Calculated properties

MACE-MPA-0 (machine-learned potential) run on InAlO3 (Cm), -1% biaxial strain in the (001) plane finished: mean atomic volume = 11.6 Å³ per atom
WC run on alpha-Sr2VO4 (I4/mmm) (remark: doubtful: it includes the strain energy of another functional's geometry) finished: E_f = -3.04 eV atom⁻¹
PBEsol run on PdPtNi2Si4 (Pm) finished: E_f = -0.61 eV atom⁻¹
revPBE run on RuPd2Ni3Si3 (Amm2), +1.5% biaxial strain in the (001) plane finished: average DOS within approximately ±0.2 eV of the Fermi level = 0.542 states/eV per atom, strain energy per atom = 4.767 meV atom⁻¹, average in-plane normal stress (+ tensile, − compressive) = 3.621 GPa
PBEsol run on Hf3TiSe8, 2D slab, +1% uniaxial strain in its plane, at right angles to a shortest lattice vector finished: computed band gap Eg = 0.18 eV
r2SCAN run on RuPd (P4/mmm) (remark: without LO-TO splitting) finished: highest Γ-point phonon frequency = 206 cm^-1
GFN1-xTB (tight binding) run on WMo3S8 (Pmm2), -1% biaxial strain in the (010) plane (remark: doubtful: it relaxed to a cell whose proportions differ from the given one's by over 8%) finished: electron effective mass m* = 0.88 m0
PBE run on Sc4AlN5 (R-3m) finished: mean atomic volume = 10.9 Å³ per atom
r2SCAN run on TlAlPAs (R3m) (remark: doubtful: the gap is so narrow that the bands may be inverted) finished: electron effective mass m* = 0.03 m0
PET-MAD-S 1.6 (machine-learned potential) run on RbCsMg2F6 (P4/mmm) finished: mean atomic volume = 14.1 Å³ per atom
PET-OMat-S (machine-learned potential) run on CuAsTe2 (P-4m2) finished: E_f = 0.07 eV atom⁻¹
r2SCAN run on Ti2NbN3 (Pmmm) finished: longest center-to-vertex distance in the N coordination polyhedron = 2.177 Å